DFT results

According to r²SCAN, LiPN2 (I-42d) (at 600 K) has a frequency below which phonons contribute 50% of κ_L of 157 cm⁻¹ and a frequency below which phonons contribute 90% of κ_L of 359 cm⁻¹.
According to r²SCAN, Ba3Al(BO3)3 (R-3) (at T = 600 K) has a frequency below which phonons contribute 50% of κ_L of 54 cm⁻¹ and a frequency below which phonons contribute 90% of κ_L of 178 cm⁻¹.
At the r²SCAN level, Al2(SeO4)3 (R-3) (at 600 K) shows a frequency below which phonons contribute 50% of κ_L of 54 cm⁻¹ and a frequency below which phonons contribute 90% of κ_L of 315 cm⁻¹.
At the r2SCAN+rVV10 level, CuZn2AlTe4 (I-42m) (at T = 600 K) shows a frequency below which phonons contribute 50% of κ_L of 32 cm⁻¹ and a frequency below which phonons contribute 90% of κ_L of 73 cm⁻¹.
At the r²SCAN level, Ba3InRhO6 (R-3c) (at 600 K) shows a frequency below which phonons contribute 50% of κ_L of 60 cm⁻¹ and a frequency below which phonons contribute 90% of κ_L of 174 cm⁻¹.
At the r²SCAN level, Ca5Ge3O11 (P-1) (at T = 300 K) shows a frequency below which phonons contribute 50% of κ_L of 58 cm⁻¹ and a frequency below which phonons contribute 90% of κ_L of 206 cm⁻¹.
At the r²SCAN level, Ba2Ta2TeO10 (Pbca) (at 600 K) shows a frequency below which phonons contribute 50% of κ_L of 43 cm⁻¹ and a frequency below which phonons contribute 90% of κ_L of 228 cm⁻¹.
According to r²SCAN, D022 TaNi3 (at T = 600 K) has a frequency below which phonons contribute 50% of κ_L of 102 cm⁻¹ and a frequency below which phonons contribute 90% of κ_L of 196 cm⁻¹.
According to r2SCAN+rVV10, K5AuO2I2 (Pbam) (at T = 300 K) has a frequency below which phonons contribute 50% of κ_L of 34 cm⁻¹ and a frequency below which phonons contribute 90% of κ_L of 97 cm⁻¹.
According to r²SCAN, 6H-perovskite Ba3MgRu2O9 (at T = 600 K) has a frequency below which phonons contribute 50% of κ_L of 56 cm⁻¹ and a frequency below which phonons contribute 90% of κ_L of 238 cm⁻¹.
At the r²SCAN level, Lu4Zr3O12 (P1) (at 600 K) shows a frequency below which phonons contribute 50% of κ_L of 47 cm⁻¹ and a frequency below which phonons contribute 90% of κ_L of 170 cm⁻¹.
At the r2SCAN+U level, Ca2V3O8 (P63) (at T = 300 K) shows a frequency below which phonons contribute 50% of κ_L of 69 cm⁻¹ and a frequency below which phonons contribute 90% of κ_L of 172 cm⁻¹.
At the r²SCAN level, V5S8 (C2/m) (at T = 600 K) shows a frequency below which phonons contribute 50% of κ_L of 68 cm⁻¹ and a frequency below which phonons contribute 90% of κ_L of 131 cm⁻¹.
According to r2SCAN+rVV10, Ba2P2Se6 (P21/c) (at T = 300 K) has a frequency below which phonons contribute 50% of κ_L of 23 cm⁻¹ and a frequency below which phonons contribute 90% of κ_L of 67 cm⁻¹.
According to r2SCAN+U, ZnMnIrO6 (P-31c) (at 300 K) has a frequency below which phonons contribute 50% of κ_L of 65 cm⁻¹ and a frequency below which phonons contribute 90% of κ_L of 132 cm⁻¹.
At the r²SCAN level, NaLuS2 (R-3m) (at T = 300 K) shows a frequency below which phonons contribute 50% of κ_L of 67 cm⁻¹ and a frequency below which phonons contribute 90% of κ_L of 140 cm⁻¹.
According to r2SCAN+U, CaLaNiFeO6 (Pc) (at T = 600 K) has a frequency below which phonons contribute 50% of κ_L of 57 cm⁻¹ and a frequency below which phonons contribute 90% of κ_L of 384 cm⁻¹.
According to r²SCAN, olivine-type Mg2GeS4 (at T = 600 K) has a frequency below which phonons contribute 50% of κ_L of 58 cm⁻¹ and a frequency below which phonons contribute 90% of κ_L of 134 cm⁻¹.
According to r2SCAN+rVV10, cubic ZnTe (at T = 300 K) has a frequency below which phonons contribute 50% of κ_L of 33 cm⁻¹ and a frequency below which phonons contribute 90% of κ_L of 77 cm⁻¹.
At the r²SCAN level, B2 VRu (Pm-3m) (at 600 K) shows a frequency below which phonons contribute 50% of κ_L of 120 cm⁻¹ and a frequency below which phonons contribute 90% of κ_L of 226 cm⁻¹.
At the r²SCAN level, HP2-SiS2 (at T = 600 K) shows a frequency below which phonons contribute 50% of κ_L of 44 cm⁻¹ and a frequency below which phonons contribute 90% of κ_L of 174 cm⁻¹.
At the r²SCAN level, Ba2CuPO (P21/m) (at 300 K) shows a frequency below which phonons contribute 50% of κ_L of 35 cm⁻¹ and a frequency below which phonons contribute 90% of κ_L of 97 cm⁻¹.
At the r2SCAN+rVV10 level, HfTeSe (C2/m) (at T = 600 K) shows a frequency below which phonons contribute 50% of κ_L of 35 cm⁻¹ and a frequency below which phonons contribute 90% of κ_L of 87 cm⁻¹.
At the r2SCAN+U level, YMnGeO5 (P-1) (at 300 K) shows a frequency below which phonons contribute 50% of κ_L of 66 cm⁻¹ and a frequency below which phonons contribute 90% of κ_L of 288 cm⁻¹.